DFT results

HSE06 on r²SCAN geometries predicts that substitutional Ga on the Si site at a pure-edge threading dislocation (b = a) in silicon carbide (P6$_{3}$mc, hexagonal) (4H crystal, dislocation running along [0001], b = 1/3⟨11-20⟩, plane of glide (1$\bar{1}$00), energetically preferred core of those found, line coverage of one defect per 10.1 Å) (remark: not checked against measurements) has a ground-state charge of the core-segregated defect with E$_{F}$ at the middle of the band gap of -1 e, a thermodynamically stable defect charge state in bulk, midgap Fermi level of -1 e, a Fermi level above the bulk VBM at which the defect at the core changes between charge states 0 and -1 of 1.37 eV and a bulk defect level (0/-1) above E$_{v}$ of 0.17 eV. DD-PBE0 on r²SCAN geometries gives a single Sr impurity atom in amorphous BN with sp² bonding (Fermi level in the centre of the gap) (remark: not checked against measurements; the glass is a bond-switching model) a minimum-energy charge state q of 2 e. HSE06 on r²SCAN geometries gives Zn_Ga substitutional defect in the Ga core of a 60° full dislocation in gallium arsenide (F$\bar{4}$3m, cubic) (Burgers vector 1/2⟨110⟩, line along ⟨110⟩, glide plane (111), core structure: glide set, with a 5/7 ring and a single period, one defect per 16.0 Å of line) (remark: not checked against measurements) a ground-state charge of the core-segregated defect with E$_{F}$ at the middle of the band gap of -1 e and a thermodynamically stable defect charge state in bulk, midgap Fermi level of -1 e. HSE06 on r²SCAN geometries gives Ge on In's site at the P core of the 30° Shockley partial in InP (F-43m) (Burgers vector 1/6⟨112⟩, line along ⟨110⟩, glide plane (111), core structure: glide set, with its core atoms paired along the line, one defect per 16.7 Å of line) (remark: not checked against measurements) a ground-state charge of the core-segregated defect with E$_{F}$ at the middle of the band gap of 1 e and a thermodynamically stable defect charge state in bulk, midgap Fermi level of 1 e.